Calculated properties

Task: estimate the N12 result for CoSnH6 [R-3].
Answer: calculated band gap Eg 0.00 eV

Task: estimate the WC result for TiN [P-6m2] (on the lattice of MoN).
Answer: total magnetic moment per atom 0.31 μB per atom

Q: What does r2SCAN meta-GGA give for U2Ta [I4/mmm]?
A: The formation energy is 0.21 eV atom⁻¹.

Task: estimate the DD-PBE0 result for BaSr2AlO4F [I4/mcm] ((110) biaxial strain, ε = -2.4%).
Answer: calculated band gap Eg 7.30 eV

Q: What does DFT (PBEsol) give for CuSb [P21/m]?
A: The density of electronic states g(E) within roughly 0.2 eV on either side of the Fermi level is 0.405 states/eV per atom and the mean Fermi speed is 9.680 10⁵ m/s.

Q: What does r2SCAN meta-GGA give for NbV3Rh12 [Im-3m] (using the V3SbRh12 cell parameters)?
A: The density of electronic states g(E) within roughly 0.4 eV on either side of the Fermi level is 0.668 states/eV per atom.

Q: What does DFT (PBEsol) give for Zr2S [P63/mmc]?
A: The formation energy is -1.16 eV atom⁻¹.

Task: estimate the MS-PBEl result for Co2CuPtNi2Si6 [Pm] (remark: doubtful: it includes the strain energy of another functional's geometry).
Answer: formation energy -0.24 eV atom⁻¹

Task: estimate the r2SCAN meta-GGA result for Hg2SnS2Te [I4/mmm] (remark: doubtful).
Answer: formation energy -0.09 eV atom⁻¹

Q: What does rev-vdW-DF2 give for Lu2ScAlO6 [C2/m] (+3% uniaxial deformation along [010])?
A: The electron effective mass is 0.58 mₑ.

Q: What does BEEF-vdW give for CO2 [P42/mnm] (under 4 GPa)?
A: The Voigt–Reuss–Hill shear modulus is 6.34 GPa, the Young's modulus (Voigt–Reuss–Hill average) is 17.64 GPa, the elastic modulus C11 is 28.88 GPa, the elastic modulus C12 is 27.36 GPa and the elastic modulus C13 is 23.09 GPa.
In the lab, CO2 (solid, Pa-3) at ambient pressure shows a Young's modulus of 13.12 GPa (80 K).

Task: estimate the MEAM (force field) result for Co4Fe3Ni [P-4m2] (under 6 GPa).
Answer: V/N 11.1 Å3/atom

Task: estimate the PET-OMAD-S (machine-learned potential) result for Pd3Au2Sn3 [R-3m].
Answer: formation energy -0.24 eV atom⁻¹

Q: What does DFT (PBEsol) give for Mg2Al [P21/m]?
A: The V/N is 20.5 Å3/atom.

Task: estimate the vdW-DF3-opt1 result for WMn2 [Fd-3m].
Answer: density of electronic states g(E) within roughly 0.2 eV on either side of the Fermi level 1.188 states/eV per atom

Q: What does HSE06 hybrid DFT give for TiGeO4 [C2/m] (ordered C2/m structure with 75% unlike-atom pairs)?
A: The calculated band gap Eg is 4.57 eV.

Task: estimate the DD-RSH-CAM result for PdN2F14 [I4/m] ((001) biaxial strain, ε = +4.5%).
Answer: calculated band gap Eg 9.67 eV

Task: estimate the vdW-DF-cx result for W6CoPtNi4 [Amm2] ((100) biaxial strain, ε = -4.5%).
Answer: density of electronic states g(E) within roughly 0.4 eV on either side of the Fermi level 0.844 states/eV per atom

Task: estimate the DFT (PBEsol) result for LiAuCl2 [R-3m].
Answer: electron effective mass 0.56 mₑ

Q: What does r2SCAN meta-GGA give for Nb7Ni6 [R-3m] (at 10 GPa)?
A: The ΔV/V0 is -4.253 %.

Q: What does GW (G₀W₀@r²SCAN) give for Sr2SnTe3 [P-3m1] (using the Ca2SnTe3 cell parameters)?
A: The calculated lowest direct band-gap energy E_dir is 2.018 eV.

Task: estimate the WC result for ordered Mg0.75Zn0.25Se0.5Te0.5 [Pmm2].
Answer: electron effective mass 0.16 mₑ

Task: estimate the DFT-LDA result for RuZrVN2 [R3m] (on the lattice of RuZrNbN2).
Answer: total magnetic moment per atom 0.22 μB per atom

Task: estimate the DD-RSH-CAM result for Sn3P4 [P-43m] ((111) biaxial strain, ε = -0.8%).
Answer: calculated lowest direct band-gap energy E_dir 1.390 eV and median optical excitation energy 4.133 eV

Q: What does MS1 give for NaAgGaBO4 [I-4] (remark: doubtful: it includes the strain energy of another functional's geometry)?
A: The formation energy is -1.73 eV atom⁻¹.

Task: estimate the r²SCAN+rVV10 result for VMo2TaTe8 [P3m1] (remark: doubtful: the average over energy may be far from the value at the Fermi level itself, and can even change the other way).
Answer: density of electronic states g(E) within roughly 0.4 eV on either side of the Fermi level 0.278 states/eV per atom

Task: estimate the RPA@r²SCAN result for Ti4CN3 [Cmmm].
Answer: formation energy -1.58 eV atom⁻¹

Q: What does evGW0@PBEsol give for Cs4NiPtSe4 [Cm]?
A: The calculated band gap Eg is 1.76 eV.

Q: What does r2SCAN meta-GGA give for K2PdS2 [Immm]?
A: The elastic Debye temperature θD is 278.7 K.

Q: What does r²SCAN50 give for Hg3HfSe2Br6 [P21/c] (+2.25% shear strain between [100] and [010])?
A: The calculated band gap Eg is 5.68 eV.

Task: estimate the rVV10 result for C8H7ClO2Ru [P-1] (remark: doubtful).
Answer: harmonic mean of the directional hole effective masses 7.269 mₑ

Q: What does vdW-DF2 give for ordered AlSn0.5Ge0.5SbTe4 [Pm] (using the Sc2SnGeSb2Te8 cell parameters) (remark: doubtful: the gap is so narrow that the bands may be crossed or inverted)?
A: The calculated band gap Eg is 0.10 eV.